Calculated properties

MgO (Fm-3m), recoiling O atom, bonded to 6 Mg, 184-atom cell at 0 K, kicked about 3° off [111], 53° from pointing at a bonded neighbour, on a line that passes 0.2 Å from the Mg atom 3.6 Å ahead, one trajectory after a recoil of 67.5 eV by RPBE on r2SCAN geometries (remark: not checked against measurements) => total formation energy of the relaxed residual defects 9.80 eV
SiGe (F-43m), recoil event initiated on the germanium sublattice, primary knock-on atom with 4 bonds to Si, directed along [1 0.08 0.09], 55° from head-on with a bonded neighbor, aimed 1.4 Å wide of the Si atom 4.4 Å ahead, 144-atom system at 0 K by r2SCAN molecular dynamics (remark: not checked against measurements) => excess energy of the relaxed damaged cell over the undamaged cell following a recoil of 20.6 eV 6.86 eV
aluminium nitride (P6_3mc), recoil event initiated on the nitrogen sublattice, wurtzite, PKA bonded to 4 Al, 192-atom supercell at 0 K, launched toward a bonded neighbor about 3° off that bond axis, 3° from the direction to a bonded neighbor, 71° from the c axis, impact parameter 0.1 Å with the Al atom 1.9 Å ahead, single trajectory at a PKA energy of 39.1 eV by PBEsol on r2SCAN geometries (remark: not checked against measurements) => total formation energy of the relaxed residual defects 11.11 eV
hafnium(IV) oxide, recoil event initiated on the oxygen sublattice, monoclinic baddeleyite structure, axes a < b < c, β = 99°, bonded to 3 Hf, 192-atom cell at 0 K, kicked about 3° off the line of one of its bonds, away from that neighbour, 33° from pointing at a bonded neighbour, 112° from the c axis, on a line that passes 1.0 Å from the O atom 2.3 Å ahead, one trajectory after a recoil of 29.7 eV by RPBE on r2SCAN geometries (remark: not checked against measurements) => total formation energy of the relaxed residual defects 4.73 eV
aluminum(III) oxide, recoil event initiated on the aluminum sublattice, corundum lattice, 190-atom box at 0 K, struck atom with 6 bonds to O, knocked away from a bond partner roughly 3° off their bond line, 14° from heading straight at a bonded atom, inclined 61° to the c-axis, O atom 1.9 Å ahead lying 0.5 Å off the initial line of flight by r2SCAN molecular dynamics (remark: not checked against measurements) => excess energy of the relaxed damaged cell over the undamaged cell following a recoil of 29.7 eV 11.45 eV
gallium monoarsenide (F-43m), recoil event initiated on the arsenic sublattice, E_PKA = 27.1 eV, one run, T = 0 K, 144 atoms, CN = 4 (Ga), initial velocity ≈3° off [110] and 33° off the PKA→bonded neighbor vector, impact parameter b = 0.2 Å to As 4.0 Å ahead by HSE06 on r2SCAN geometries (remark: not checked against measurements) => total formation energy of the relaxed residual defects 8.94 eV
trisilicon tetranitride, recoil event initiated on the nitrogen sublattice, β-Si3N4 structure, PKA off the threefold axes with 3 Si neighbors, 182-atom supercell, 0 K, recoil direction ~3° from [10-10] and 74° from the direction to a bonded neighbor, impact parameter 0.2 Å with the N atom 4.2 Å ahead, single trajectory, PKA energy 20.6 eV by HSE06 on r2SCAN geometries (remark: not checked against measurements) => total formation energy of the relaxed residual defects 10.36 eV
carborundum (P6_3mc), recoil event initiated on the silicon sublattice, 4H stacking, struck atom on one of the non-equivalent sites with 4 C first neighbours, 0 K cell of 192 atoms, knock-on direction [-0.2 -0.8 1 0.35], tilted 54° from the vector to a bonded neighbour, Si atom 4.3 Å ahead along the recoil line and 0.7 Å off it, individual trajectory with 67.5 eV initial kinetic energy by HSE06 on r2SCAN geometries (remark: not checked against measurements) => total formation energy of the relaxed residual defects 17.83 eV
SiO2, recoiling O atom, α-quartz structure, bonded to 2 Si, 180-atom cell at 0 K, kicked along [-0.78 1 -0.22 -0.16], 89° from pointing at a bonded neighbour, on a line that passes 0.8 Å from the O atom 3.5 Å ahead, one trajectory after a recoil of 13.1 eV by HSE06 on r2SCAN geometries (remark: not checked against measurements) => total formation energy of the relaxed residual defects 8.00 eV
C (Fd-3m), recoiling C atom, bonded to 4 C, 184-atom cell at 0 K, kicked along [-0.04 -0.73 1], 35° from pointing at a bonded neighbour, on a line that passes 0.4 Å from the C atom 2.5 Å ahead, one trajectory after a recoil of 27.1 eV by PBEsol on r2SCAN geometries (remark: not checked against measurements) => total formation energy of the relaxed residual defects 7.02 eV